First-principles data

| formula | symmetry | system | method | remark | substitution energy [eV] |
|---|---|---|---|---|---|
| RhLi4H4 | I4/m, tetragonal | F(H), substituted fraction x = 1/16 | DFT (r2SCAN) | doubtful: it includes the strain energy of another functional's geometry | -4.1 |
| Ge3Si3N8 | P-6, hexagonal | Sb(Si), substituted fraction x = 1/6 | DFT (PBEsol) | - | 6.3 |
| hexagonal Mo5Si3 | - | Nb(Mo) (15-fold site), substituted fraction x = 1/20 | PET-OMat-S (machine-learned potential) | - | -0.6 |
| 4H-ZnS | P63mc, hexagonal | Cd(Zn) (site 1 of 2), substituted fraction x = 1/16 | DFT (PBEsol) | - | 0.6 |
| ZnMg3O4 | C2/m, monoclinic | Au(Zn), substituted fraction x = 1/4 | DFT (PBEsol) | - | 4.8 |
| Hf2TiNbN4 | P2/m | Zr substituting for Hf (site 2 of 2), 1 in 8 | PET-OMat-S (machine-learned potential) | - | 0.2 |
| A15 Mo3Si | - | As(Si), substituted fraction x = 1/8 | DFT (PBEsol) | - | 1.1 |
| MgNaBO3 | C2/c, monoclinic | Si(B), substituted fraction x = 1/6 | PBE+D3 | doubtful: it includes the strain energy of another functional's geometry | 1.8 |
| MoW2Si6 | C2/m, monoclinic | Bi(Si) (next to 2 Mo, 5 Si and 3 W), substituted fraction x = 1/30 | DFT (PBEsol) | - | 4.2 |
| In2PSb | R3m, rhombohedral | Te(Sb), substituted fraction x = 1/7 | DFT (PBE) | doubtful: it includes the strain energy of another functional's geometry | -0.3 |
| PtSeTe | P3m1, trigonal | Sb(Te), substituted fraction x = 1/9 | DFT (PBEsol) | - | -0.1 |
| LiC | Immm, orthorhombic | Ga(C), substituted fraction x = 1/16 | DFT (r2SCAN) | doubtful: it includes the strain energy of another functional's geometry | 4.0 |